Calculated properties

Q: What does TM give for In substituting for Ge in CaIrO3-type MgGeO₃ (doped with 16.7% indium)?
A: The net spin moment of the cell is 1 μB and the largest spin moment on one atom is 0.149 μB.

Task: estimate the LDA result for the (010) face of orthorhombic P3 Tc1 [Pnma] (film 6.1 angstroms in thickness).
Answer: work function 4.77 eV

Task: estimate the HSE06 result for a neutral N vacancy (next to 1 Ge, 2 Si and 1 Zr) in orthorhombic Ge2 N8 Si3 Zr1 [Imm2] (periodic cell with 28 atoms).
Answer: calculated widest gap near the Fermi level 1.095 eV and calculated gap between filled and empty levels 0.000 eV

Task: estimate the HISS result for the (010) face of orthorhombic Ta2 Ti2 Zn1 [Fmmm] (film 8.7 angstroms in thickness) (remark: doubtful: it includes the strain energy of another functional's geometry).
Answer: surface energy 2.23 J/m²

Q: What does HISS give for the (010) surface of CaP4 [P21/c] (7.7 Å film)?
A: The calculated band gap is 1.56 eV.

Task: estimate the PBEsol result for the (001) surface of Pd8Au3 [C2/m] (9.7 Å film).
Answer: density of states within about 0.2 eV of the Fermi level 1.636 states/eV per atom

Task: estimate the LDA result for a neutral N vacancy (site 1 of 5) in monoclinic As1 Ga5 In1 N5 [Cm] (supercell size: 36 atoms, reference: pure elements) (remark: doubtful: it includes the strain energy of another functional's geometry).
Answer: formation energy 2.17 eV

Q: What does PBEsol give for Tl2PdClBr3 [Amm2]?
A: The lowest optical phonon at the zone centre (negative if imaginary) is 33.85 cm⁻¹.